{"compound": "initially bare amorphous InGaZnO4, after replacing 7.7 O per nm² by S", "system": "1.16 nm² cell", "method": "r²SCAN+rVV10", "remark": "a rebuilt layer, which a real surface needn't reach; one patch of a glass that a learned potential made; the slab may be too thin", "number of broken back bonds per cell": 5}
{"compound": "O/Ta(110) with 9.8 O atoms nm⁻² adsorbed on the originally clean surface", "system": "0.92 nm² cell", "method": "r²SCAN+rVV10", "number of broken back bonds per cell": 0}
{"compound": "initially bare GaAs(110), after adsorbing 6.7 HBr per nm²", "system": "1.35 nm² cell", "method": "r²SCAN+rVV10", "remark": "a rebuilt layer, which a real surface needn't reach", "number of broken back bonds per cell": 6}
{"compound": "F/Ru(10-10) with 2.2 F atoms nm⁻² adsorbed on the originally clean surface", "system": "0.92 nm² cell", "method": "r²SCAN+rVV10", "remark": "not fully relaxed; r2SCAN+rVV10's magnetism here may be an artefact", "number of broken back bonds per cell": 0}
{"compound": "initially clean (100) surface of ZrN after 2.4 N per nm² have each been replaced by 3 F", "system": "0.84 nm² cell", "method": "r²SCAN+rVV10", "number of broken back bonds per cell": 0}
{"compound": "initially bare tetragonal SrTiO3(001), SrO-ended, after replacing 14.9 O per nm² by S", "system": "1.21 nm² cell", "method": "r²SCAN+rVV10", "remark": "a rebuilt layer, which a real surface needn't reach; the slab may be too thin", "number of broken back bonds per cell": 18}
{"compound": "HfN(100) slab, initially bare, with F surface coverage of 14.7 atoms per square nanometre", "system": "0.81 nm² cell", "method": "r²SCAN+rVV10", "remark": "a rebuilt layer, which a real surface needn't reach; r2SCAN+rVV10's magnetism here may be an artefact", "number of broken back bonds per cell": 9}
{"compound": "hydroxylated monoclinic ZrO2(001), with 7.5 bridging OH per nm², after replacing 1.9 OH per nm² by F", "system": "1.07 nm² cell", "method": "r²SCAN+rVV10", "number of broken back bonds per cell": 0}
{"compound": "AlN(10-10) whose top Al and N atoms bear one F and one H respectively, with 3 F substituted for each of 2.2 N per nm²", "system": "0.93 nm² cell", "method": "r²SCAN+rVV10", "remark": "a rebuilt layer, which a real surface needn't reach", "number of broken back bonds per cell": 2}
{"compound": "pristine rutile GeO2(110) after adsorption of 0.9 HBr/nm²", "system": "1.07 nm² cell", "method": "r²SCAN+rVV10", "remark": "sensitive to the slab's thickness", "number of broken back bonds per cell": 0}
{"compound": "(001)-oriented anatase-phase TiO2 with HCl adsorbed on its previously bare surface at an areal density of 10.9 nm⁻²", "system": "1.28 nm² cell", "method": "r²SCAN+rVV10", "remark": "a rebuilt layer, which a real surface needn't reach; the starting surface has a lower form", "number of broken back bonds per cell": 11}
{"compound": "O/Nb(110) with 26.1 O atoms nm⁻² adsorbed on the originally clean surface", "system": "0.92 nm² cell", "method": "r²SCAN+rVV10", "remark": "a rebuilt layer, which a real surface needn't reach", "number of broken back bonds per cell": 12}